{"compound": "ordered Ba0.5Sr0.5TiO3", "space_group": "Imm2, orthorhombic", "method": "mBJ", "me* [m_0]": 0.86}
{"compound": "indium aluminum phosphide In2Al5P7", "space_group": "R3m, rhombohedral", "method": "PBEsol", "me* [m_0]": 0.35}
{"compound": "potassium scandium tin oxide KScSn2O6", "space_group": "Amm2, orthorhombic", "method": "r²SCAN", "me* [m_0]": 0.26}
{"compound": "Pb2AsTaO6", "space_group": "Pmm2, orthorhombic", "system": "in the Pb2SbTaO6 lattice", "method": "rev-vdW-DF2", "me* [m_0]": 0.40}
{"compound": "Mg4PCl5", "space_group": "P-62m, hexagonal", "method": "PBE", "me* [m_0]": 0.33}
{"compound": "ordered Sn0.25Si0.75O2", "space_group": "Imm2, orthorhombic", "method": "PBE", "me* [m_0]": 0.35}
{"compound": "cubic LaAlO3", "space_group": "Pm-3m", "system": "+1% uniaxial strain along [110]", "method": "SCAN", "me* [m_0]": 0.55}
{"compound": "SnCdGe2O7", "space_group": "C2, monoclinic", "system": "+2% uniaxial deformation along [100], cell otherwise fixed", "method": "LDA", "me* [m_0]": 0.23}
{"compound": "ordered Sc0.5In0.25Al0.25N", "space_group": "Pmmm, orthorhombic", "method": "PBEsol", "me* [m_0]": 0.27}
{"compound": "ordered Si0.25Ge0.75C", "space_group": "P-43m, cubic", "method": "GFN1-xTB (tight binding)", "me* [m_0]": 0.52}
{"compound": "ordered InSe0.75S0.25", "space_group": "Pm, monoclinic", "method": "PBE+D3(BJ)", "me* [m_0]": 0.08}
{"compound": "ordered Ge0.5Si0.5O2", "space_group": "I41md, tetragonal", "method": "optB88-vdW", "me* [m_0]": 0.33}
{"compound": "YIn2AlN4", "space_group": "I4/mmm", "method": "r²SCAN", "me* [m_0]": 0.11}
{"compound": "PbO", "system": "sheet, +0.5% biaxial strain in its plane", "method": "PBEsol", "me* [m_0]": 0.38}
{"compound": "In2Ga2AlN5", "space_group": "C2221", "method": "TASK", "me* [m_0]": 0.17}
{"compound": "lithium bismuth titanium oxide LiBiTi2O6", "space_group": "R3, rhombohedral", "system": "ε_biax = -2% in the (0001) plane", "method": "r2SCAN+SOC", "remark": "doubtful", "me* [m_0]": 1.90}